Relaxed structures from a DFT study of interstitial N at the C core of the Lomer edge dislocation in SiC (F-43m)

They can include metastable forms and reference structures, such as a clean host or a free molecule. Learned potentials proposed many of the starting structures, and made any amorphous part.

The defect in the dipole's cell (C280NSi280, charge +1, net moment 2 μB), relaxed in r2SCAN:
561
Lattice="15.3561 -15.482 -1.5404 15.3562 15.482 1.5401 0 0 12.3218" pbc="T T T"
Si 15.341 -13.806 0
C 16.982 -12.72 0
C 13.942 -12.636 0
Si 15.747 -9.394 -0.001
Si 18.822 -9.447 -0.002
Si 12.738 -9.316 0
Si 9.727 -9.207 0
C 20.421 -8.361 -0.003
C 14.274 -8.265 -0.001
C 17.309 -8.307 -0.001
C 8.185 -8.198 0
C 11.268 -8.209 0
Si 6.649 -5.163 0
Si 9.722 -5.163 0
Si 12.726 -5.074 0
Si 15.714 -4.994 -0.001
Si 18.786 -4.964 -0.004
Si 21.901 -4.933 -0.021
Si 25.095 -4.879 0.013
C 8.185 -4.177 0
C 5.179 -4.059 0
C 11.191 -4.06 0
C 14.152 -3.908 0
C 17.192 -3.865 -0.001
C 20.294 -3.809 -0.003
C 23.45 -3.75 -0.02
C 26.749 -3.769 0.009
Si 7.041 -1.04 0
Si 9.337 -1.039 0
Si 4.19 -0.675 -0.001
Si 12.191 -0.676 0
Si 1.154 -0.575 -0.002
Si 15.237 -0.582 -0.001
Si 18.333 -0.517 -0.002
Si 28.795 -0.492 -0.014
Si 21.521 -0.379 -0.002
C 15.098 -14.893 1.542
Si 17.13 -11.628 1.541
Si 14.087 -11.55 1.544
C 18.76 -10.562 1.54
C 15.671 -10.485 1.541
C 12.682 -10.371 1.541
Si 8.185 -7.185 1.54
Si 11.267 -7.188 1.54
Si 14.279 -7.197 1.54
Si 17.311 -7.199 1.54
Si 20.411 -7.222 1.54
Si 23.527 -7.216 1.54
C 6.639 -6.178 1.54
C 9.73 -6.178 1.54
C 12.771 -6.12 1.54
C 15.776 -6.085 1.54
C 18.847 -6.085 1.54
C 21.956 -6.058 1.54
Si 8.187 -3.175 1.54
Si 5.257 -3.018 1.54
Si 11.118 -3.018 1.54
Si 14.022 -2.823 1.54
Si 17.05 -2.764 1.54
Si 20.131 -2.687 1.54
Si 23.132 -2.719 1.54
Si 27.023 -2.68 1.54
C 6.774 -2.047 1.54
C 9.6 -2.048 1.54
C 3.942 -1.755 1.54
C 12.434 -1.757 1.54
C 15.44 -1.67 1.54
C 18.499 -1.615 1.54
N 24.438 -1.648 1.54
C 28.613 -1.583 1.54
C 21.609 -1.522 1.54
C 25.68 -1.274 1.54
Si 6.243 1.437 1.54
Si 10.139 1.436 1.54
Si 3.063 1.603 1.54
Si 13.323 1.599 1.54
Si 16.412 1.661 1.54
Si 19.436 1.753 1.54
Si 27.692 1.8 1.54
Si 22.268 2.069 1.54
Si 24.848 2.101 1.54
C 8.187 2.411 1.54
C 4.786 2.657 1.54
C 11.592 2.658 1.54
C 14.759 2.757 1.54
C 17.815 2.825 1.54
C 20.71 3.032 1.54
C 26.401 3.056 1.54
C 23.547 3.318 1.54
Si 6.617 5.942 1.539
Si 9.75 5.946 1.54
Si 12.902 6.041 1.54
Si 15.984 6.083 1.54
Si 18.994 6.158 1.54
Si 22 6.272 1.54
C 8.181 7.111 1.539
C 11.295 7.134 1.54
C 14.416 7.179 1.54
C 17.455 7.214 1.54
C 20.46 7.271 1.54
Si 19 10.408 1.54
Si 12.92 10.531 1.54
Si 16.008 10.491 1.539
C 14.526 11.627 1.542
C 17.573 11.576 1.54
Si 15.335 -13.808 3.086
C 16.979 -12.72 3.082
C 13.94 -12.634 3.088
Si 15.747 -9.394 3.082
Si 18.822 -9.447 3.082
Si 12.737 -9.316 3.082
Si 9.726 -9.207 3.081
C 20.421 -8.361 3.083
C 14.274 -8.265 3.081
C 17.308 -8.307 3.082
C 8.184 -8.198 3.08
C 11.267 -8.209 3.081
Si 6.649 -5.163 3.081
Si 9.722 -5.163 3.081
Si 12.726 -5.074 3.081
Si 15.714 -4.993 3.081
Si 18.787 -4.964 3.084
Si 21.901 -4.933 3.101
Si 25.095 -4.879 3.067
C 8.185 -4.177 3.08
C 5.179 -4.059 3.08
C 11.191 -4.06 3.08
C 14.152 -3.907 3.08
C 17.192 -3.864 3.081
C 20.294 -3.809 3.083
C 26.749 -3.769 3.071
C 23.451 -3.75 3.099
Si 7.041 -1.039 3.081
Si 9.337 -1.04 3.081
Si 4.19 -0.675 3.081
Si 12.191 -0.676 3.081
Si 1.154 -0.575 3.083
Si 15.237 -0.582 3.081
Si 18.333 -0.517 3.082
Si 28.795 -0.492 3.094
Si 21.521 -0.379 3.082
C 5.904 0.38 3.08
C 10.475 0.379 3.081
C 2.814 0.52 3.081
C 13.57 0.516 3.081
C 16.655 0.575 3.081
C 19.753 0.664 3.08
C 27.407 0.727 3.104
C 22.747 1.035 3.075
C 24.394 1.075 3.076
Si 8.187 3.578 3.081
Si 4.91 3.762 3.081
Si 11.466 3.762 3.08
Si 14.606 3.85 3.081
Si 17.656 3.914 3.08
Si 20.611 4.091 3.079
Si 26.485 4.11 3.083
Si 23.543 4.288 3.079
C 6.595 4.784 3.08
C 9.777 4.786 3.08
C 12.969 4.924 3.08
C 16.066 4.991 3.08
C 19.056 5.1 3.079
C 22.012 5.264 3.08
C 25.074 5.268 3.08
Si 11.292 8.279 3.08
Si 14.409 8.287 3.08
Si 17.446 8.283 3.08
Si 20.458 8.293 3.08
C 9.729 9.447 3.08
C 12.863 9.411 3.08
C 15.945 9.399 3.08
C 18.954 9.362 3.08
Si 14.695 12.727 3.08
Si 17.712 12.66 3.08
C 16.299 13.821 3.08
Si 25.696 -0.22 3.191
C 15.077 -14.9 4.621
Si 14.085 -11.55 4.627
Si 17.128 -11.628 4.623
C 18.76 -10.562 4.622
C 15.67 -10.484 4.623
C 12.68 -10.37 4.623
Si 8.184 -7.185 4.621
Si 11.268 -7.187 4.621
Si 14.281 -7.196 4.621
Si 17.314 -7.197 4.623
Si 20.415 -7.22 4.628
Si 23.535 -7.21 4.622
C 6.639 -6.178 4.621
C 9.73 -6.178 4.621
C 12.772 -6.12 4.621
C 15.779 -6.085 4.622
C 18.852 -6.084 4.624
C 21.963 -6.058 4.635
Si 8.187 -3.175 4.621
Si 5.253 -3.017 4.621
Si 11.121 -3.017 4.621
Si 14.032 -2.822 4.621
Si 17.081 -2.762 4.621
Si 20.231 -2.676 4.621
Si 26.852 -2.654 4.621
Si 23.506 -2.534 4.606
C 6.772 -2.048 4.621
C 9.602 -2.048 4.621
C 3.935 -1.757 4.62
C 12.44 -1.758 4.62
C 15.456 -1.671 4.62
C 18.546 -1.615 4.62
C 28.548 -1.6 4.619
C 21.753 -1.488 4.618
C 25.351 -1.459 4.602
Si 6.241 1.437 4.621
Si 10.139 1.436 4.621
Si 3.06 1.602 4.622
Si 13.323 1.598 4.621
Si 16.411 1.661 4.621
Si 19.434 1.753 4.621
Si 27.689 1.798 4.647
Si 22.26 2.071 4.617
Si 24.841 2.104 4.633
C 8.187 2.411 4.621
C 4.785 2.657 4.621
C 11.592 2.657 4.621
C 14.759 2.758 4.621
C 17.813 2.825 4.621
C 20.705 3.035 4.617
C 26.398 3.057 4.625
C 23.541 3.319 4.618
Si 6.616 5.942 4.622
Si 9.75 5.946 4.621
Si 12.901 6.041 4.621
Si 15.984 6.083 4.621
Si 18.994 6.157 4.62
Si 22 6.272 4.62
C 8.181 7.111 4.622
C 11.295 7.134 4.62
C 14.416 7.179 4.621
C 17.455 7.214 4.62
C 20.459 7.271 4.62
Si 19 10.408 4.621
Si 12.92 10.531 4.621
Si 16.008 10.491 4.622
C 14.526 11.627 4.619
C 17.573 11.576 4.62
Si 15.323 -13.813 6.161
C 16.973 -12.723 6.161
C 13.924 -12.645 6.161
Si 15.749 -9.392 6.162
Si 18.824 -9.446 6.163
Si 12.737 -9.314 6.161
Si 9.725 -9.206 6.161
C 20.425 -8.36 6.165
C 14.275 -8.263 6.161
C 17.311 -8.305 6.162
C 8.184 -8.198 6.161
C 11.267 -8.208 6.161
Si 6.648 -5.163 6.161
Si 9.723 -5.162 6.161
Si 12.73 -5.073 6.161
Si 15.724 -4.99 6.161
Si 18.809 -4.953 6.162
Si 21.954 -4.882 6.162
Si 25.119 -4.87 6.157
C 8.185 -4.177 6.161
C 5.178 -4.059 6.161
C 11.193 -4.059 6.161
C 14.159 -3.907 6.161
C 17.208 -3.862 6.161
C 20.329 -3.795 6.161
C 26.752 -3.782 6.157
C 23.541 -3.683 6.154
Si 7.039 -1.039 6.161
Si 9.337 -1.039 6.161
Si 4.183 -0.676 6.161
Si 12.194 -0.677 6.161
Si 1.136 -0.579 6.162
Si 15.243 -0.584 6.161
Si 18.346 -0.518 6.161
Si 28.749 -0.506 6.164
Si 21.542 -0.367 6.162
Si 25.551 -0.355 6.168
C 5.9 0.379 6.161
C 10.476 0.378 6.161
C 2.805 0.517 6.161
C 13.573 0.515 6.161
C 16.66 0.574 6.161
C 19.758 0.667 6.16
C 27.342 0.685 6.163
C 22.728 1.06 6.16
C 24.366 1.068 6.16
Si 8.187 3.578 6.161
Si 4.909 3.762 6.162
Si 11.466 3.763 6.161
Si 14.605 3.85 6.161
Si 17.655 3.915 6.161
Si 20.609 4.092 6.159
Si 26.482 4.11 6.165
Si 23.541 4.287 6.161
C 6.596 4.784 6.162
C 9.777 4.787 6.161
C 12.968 4.924 6.161
C 16.065 4.991 6.161
C 19.054 5.101 6.16
C 22.011 5.265 6.16
C 25.071 5.268 6.161
Si 11.292 8.283 6.159
Si 14.408 8.289 6.16
Si 17.446 8.283 6.161
Si 20.458 8.292 6.161
C 12.863 9.413 6.16
C 15.945 9.399 6.161
C 18.954 9.362 6.161
C 9.735 9.459 6.156
Si 14.651 12.727 6.163
Si 17.699 12.661 6.161
C 16.278 13.817 6.16
C 15.077 -14.9 7.701
Si 14.085 -11.551 7.695
Si 17.128 -11.629 7.699
C 18.759 -10.564 7.7
C 15.67 -10.485 7.699
C 12.68 -10.37 7.699
Si 8.185 -7.184 7.701
Si 11.269 -7.186 7.701
Si 14.284 -7.195 7.701
Si 17.32 -7.194 7.701
Si 20.428 -7.207 7.701
Si 23.542 -7.203 7.701
C 6.639 -6.178 7.701
C 9.731 -6.178 7.701
C 12.774 -6.119 7.701
C 15.784 -6.083 7.701
C 18.862 -6.077 7.701
C 21.985 -6.033 7.701
Si 8.187 -3.174 7.701
Si 5.252 -3.017 7.701
Si 11.122 -3.017 7.701
Si 14.035 -2.822 7.701
Si 17.088 -2.761 7.701
Si 20.246 -2.67 7.701
Si 26.84 -2.662 7.701
Si 23.536 -2.533 7.701
C 6.771 -2.048 7.701
C 9.602 -2.048 7.701
C 3.932 -1.757 7.701
C 12.442 -1.758 7.701
C 15.459 -1.671 7.701
C 18.553 -1.615 7.701
C 28.536 -1.605 7.701
C 21.765 -1.483 7.701
C 25.323 -1.477 7.701
Si 6.239 1.436 7.701
Si 10.139 1.436 7.701
Si 3.054 1.6 7.701
Si 13.324 1.598 7.701
Si 16.413 1.66 7.701
Si 19.435 1.754 7.701
Si 27.66 1.77 7.701
Si 22.254 2.08 7.701
Si 24.835 2.089 7.701
C 8.187 2.411 7.701
C 4.782 2.656 7.701
C 11.593 2.657 7.701
C 14.759 2.757 7.701
C 17.813 2.826 7.701
C 20.701 3.04 7.701
C 26.389 3.051 7.701
C 23.542 3.318 7.701
Si 6.62 5.945 7.702
Si 9.752 5.948 7.701
Si 12.901 6.043 7.701
Si 15.983 6.084 7.701
Si 18.994 6.157 7.701
Si 21.999 6.271 7.701
C 8.186 7.114 7.702
C 11.296 7.137 7.7
C 14.416 7.18 7.701
C 17.455 7.214 7.701
C 20.459 7.271 7.701
Si 18.998 10.409 7.701
Si 12.915 10.539 7.701
Si 16.004 10.493 7.702
C 14.521 11.625 7.701
C 17.57 11.576 7.701
Si 15.335 -13.808 9.236
C 16.979 -12.721 9.24
C 13.94 -12.635 9.233
Si 15.748 -9.394 9.239
Si 18.824 -9.446 9.238
Si 12.738 -9.315 9.239
Si 9.727 -9.207 9.241
C 20.425 -8.36 9.236
C 14.275 -8.264 9.24
C 17.311 -8.306 9.239
C 8.185 -8.198 9.241
C 11.268 -8.209 9.241
Si 6.648 -5.163 9.241
Si 9.723 -5.162 9.241
Si 12.73 -5.073 9.241
Si 15.724 -4.991 9.241
Si 18.809 -4.953 9.24
Si 21.954 -4.882 9.24
Si 25.119 -4.87 9.244
C 8.186 -4.177 9.241
C 5.178 -4.059 9.241
C 11.193 -4.059 9.241
C 14.159 -3.907 9.241
C 17.208 -3.862 9.241
C 20.329 -3.795 9.241
C 26.752 -3.782 9.245
C 23.541 -3.683 9.248
Si 7.039 -1.039 9.241
Si 9.337 -1.039 9.241
Si 4.183 -0.676 9.241
Si 12.194 -0.677 9.241
Si 1.136 -0.579 9.24
Si 15.243 -0.584 9.241
Si 18.346 -0.518 9.241
Si 28.748 -0.506 9.238
Si 21.542 -0.367 9.24
Si 25.55 -0.355 9.234
C 5.9 0.379 9.241
C 10.476 0.378 9.241
C 2.805 0.517 9.241
C 13.573 0.515 9.241
C 16.66 0.574 9.241
C 19.758 0.667 9.242
C 27.342 0.684 9.239
C 22.728 1.06 9.242
C 24.366 1.068 9.242
Si 8.188 3.578 9.241
Si 4.91 3.761 9.241
Si 11.466 3.763 9.241
Si 14.605 3.851 9.241
Si 17.655 3.915 9.241
Si 20.609 4.092 9.243
Si 26.482 4.11 9.237
Si 23.541 4.287 9.241
C 6.597 4.784 9.241
C 9.778 4.787 9.241
C 12.968 4.925 9.241
C 16.065 4.992 9.241
C 19.054 5.101 9.242
C 22.011 5.264 9.242
C 25.071 5.268 9.241
Si 11.295 8.285 9.241
Si 14.407 8.291 9.241
Si 17.446 8.283 9.241
Si 20.458 8.293 9.241
C 12.865 9.413 9.241
C 15.945 9.4 9.241
C 18.954 9.362 9.241
C 9.741 9.458 9.241
Si 14.643 12.727 9.241
Si 17.696 12.661 9.241
C 16.272 13.815 9.241
C 15.098 -14.893 10.78
Si 17.131 -11.628 10.78
Si 14.087 -11.55 10.778
C 18.761 -10.562 10.78
C 15.671 -10.485 10.78
C 12.683 -10.371 10.78
Si 8.185 -7.185 10.781
Si 11.268 -7.187 10.781
Si 14.281 -7.197 10.78
Si 17.314 -7.198 10.779
Si 20.415 -7.22 10.774
Si 23.535 -7.21 10.78
C 6.639 -6.178 10.781
C 9.731 -6.178 10.781
C 12.772 -6.12 10.781
C 15.779 -6.085 10.78
C 18.852 -6.084 10.777
C 21.963 -6.059 10.767
Si 8.187 -3.175 10.781
Si 5.253 -3.017 10.781
Si 11.121 -3.017 10.781
Si 14.032 -2.822 10.781
Si 17.081 -2.762 10.781
Si 20.231 -2.676 10.781
Si 26.852 -2.654 10.78
Si 23.506 -2.535 10.796
C 6.772 -2.048 10.781
C 9.602 -2.048 10.781
C 3.935 -1.757 10.782
C 12.44 -1.758 10.781
C 15.456 -1.671 10.782
C 18.546 -1.615 10.782
C 28.548 -1.6 10.783
C 21.753 -1.488 10.783
C 25.35 -1.459 10.799
Si 6.241 1.437 10.781
Si 10.139 1.436 10.781
Si 3.06 1.601 10.78
Si 13.323 1.598 10.781
Si 16.411 1.661 10.78
Si 19.434 1.753 10.781
Si 27.689 1.798 10.755
Si 22.26 2.071 10.785
Si 24.841 2.104 10.769
C 8.188 2.411 10.781
C 4.785 2.656 10.781
C 11.593 2.658 10.781
C 14.759 2.758 10.781
C 17.813 2.826 10.781
C 20.705 3.035 10.785
C 26.398 3.057 10.777
C 23.541 3.319 10.784
Si 6.62 5.944 10.78
Si 9.752 5.948 10.781
Si 12.901 6.042 10.782
Si 15.983 6.084 10.782
Si 18.994 6.158 10.782
Si 22 6.272 10.782
C 8.186 7.114 10.78
C 11.296 7.137 10.782
C 14.416 7.18 10.782
C 17.455 7.214 10.782
C 20.46 7.271 10.782
Si 18.998 10.409 10.781
Si 12.915 10.539 10.781
Si 16.004 10.493 10.781
C 14.521 11.626 10.782
C 17.57 11.576 10.781
Si 25.696 -0.221 12.211
C 5.904 0.38 12.322
C 10.475 0.379 12.322
C 2.814 0.52 12.321
C 13.57 0.516 12.321
C 16.655 0.575 12.321
C 19.753 0.664 12.322
C 27.407 0.727 12.298
C 22.747 1.035 12.327
C 24.394 1.075 12.326
Si 8.188 3.578 12.321
Si 4.91 3.762 12.321
Si 11.466 3.763 12.321
Si 14.605 3.85 12.321
Si 17.656 3.914 12.322
Si 20.611 4.091 12.323
Si 26.485 4.11 12.319
Si 23.543 4.288 12.323
C 6.596 4.784 12.321
C 9.777 4.787 12.321
C 12.969 4.924 12.322
C 16.066 4.991 12.322
C 19.056 5.1 12.323
C 22.012 5.264 12.322
C 25.074 5.267 12.321
Si 11.292 8.283 12.323
Si 14.408 8.289 12.322
Si 17.446 8.283 12.321
Si 20.458 8.293 12.321
C 12.863 9.413 12.322
C 15.945 9.399 12.321
C 18.954 9.362 12.321
C 9.735 9.459 12.327
Si 14.651 12.727 12.32
Si 17.699 12.661 12.321
C 16.278 13.816 12.322
